Calculated properties

formula	symmetry	case	functional	result
ZnNi2IrO6	R3	-	r2SCAN+U	vibrational free energy (50 K) 66 meV/atom; vibrational free energy (100 K) 65 meV/atom; vibrational free energy (200 K) 57 meV/atom; vibrational free energy (298 K) 41 meV/atom; vibrational free energy (600 K) -42 meV/atom; vibrational free energy (1000 K) -209 meV/atom
ErBO3	C2/c	at 600 K	r²SCAN	frequency below which heat is carried (50%) 58 cm-1; frequency below which heat is carried (90%) 263 cm-1
Gd2MoO6	I-42m	-	r2SCAN and HSE06	static permittivity 12.6
C12A7 electride (C12A7:e-)	-	at 600 K	r²SCAN	cubic forces at classical thermal displacements percent of harmonic 23; four phonon percent of heat carrying phonons scattering 7; tunnelling percent of conductivity 37
CaSiP2	P41212	-	r²SCAN	highest phonon frequency 520 cm-1; highest longitudinal phonon frequency at gamma 520 cm-1; mean phonon frequency 260 cm-1; Debye temperature of the mean phonon frequency 498 K; widest phonon gap 38 cm-1; zero point energy 48.3 meV/atom
SiCl3	C2/m	-	r2SCAN+rVV10	volume 28.2 Å³/atom
Sr2MoO5	P1	electron transport	HSE06 with spin–orbit coupling	Seebeck coefficient at 600 K (doping 1e+18 per cm³) -776 μV/K; Seebeck coefficient at 600 K (doping 1e+19 per cm³) -578 μV/K; Seebeck coefficient at 600 K (doping 1e+20 per cm³) -380 μV/K; Seebeck coefficient at 600 K (doping 1e+21 per cm³) -186 μV/K
MgCr2SnSe6	R3	at 300 K	r²SCAN	lattice thermal conductivity within one 100 nm grain (a) 2.5 W/(m K); lattice thermal conductivity within one 100 nm grain (b) 2.5 W/(m K); lattice thermal conductivity within one 100 nm grain (c) 2.7 W/(m K)
Zn2MnSe3	Cc	-	r²SCAN	highest phonon frequency 248 cm-1; highest longitudinal phonon frequency at gamma 248 cm-1; mean phonon frequency 152 cm-1; Debye temperature of the mean phonon frequency 292 K; widest phonon gap 0 cm-1; zero point energy 28.3 meV/atom
V2MoF8	C2/m	at 300 K	r2SCAN+U	cubic forces at classical thermal displacements percent of harmonic 20; four phonon percent of heat carrying phonons scattering 9; tunnelling percent of conductivity 8
PtGeS3	C2/m	electrons	HSE06 with spin–orbit coupling	Seebeck coefficient at 300 K (doping 1e+18 per cm³) -369 μV/K; Seebeck coefficient at 300 K (doping 1e+19 per cm³) -181 μV/K; Seebeck coefficient at 300 K (doping 1e+20 per cm³) -54 μV/K
CuPdP2O7	C2/c	at 600 K	r²SCAN	cubic forces at classical thermal displacements percent of harmonic 18; four phonon percent of heat carrying phonons scattering 34; tunnelling percent of conductivity 22
LiTl3Mo2O8	P63mc	-	r²SCAN	electronic permittivity 3.95; ionic permittivity 19.9; refractive index 1.99; birefringence 0.024; reflectance below the gap 0.109; electronic polarisability 29.2 Å³ per formula unit
Cs2MnSnTe4	Fddd	-	r2SCAN+rVV10 and PBEsol+U	electronic permittivity 6.75; ionic permittivity 3.12; refractive index 2.60; birefringence 0.390; reflectance below the gap 0.197; electronic polarisability 51.5 Å³ per formula unit
TiGe2O6	C2/c	hole carriers	r2SCAN with spin–orbit coupling	Seebeck coefficient at 600 K (doping 1e+18 per cm³) 768 μV/K; Seebeck coefficient at 600 K (doping 1e+19 per cm³) 569 μV/K; Seebeck coefficient at 600 K (doping 1e+20 per cm³) 372 μV/K; Seebeck coefficient at 600 K (doping 1e+21 per cm³) 179 μV/K
MgGaCrS4	Imma	at 300 K	r²SCAN	frequency below which heat is carried in 100 nm grains (50%) 68 cm-1; frequency below which heat is carried in 100 nm grains (90%) 230 cm-1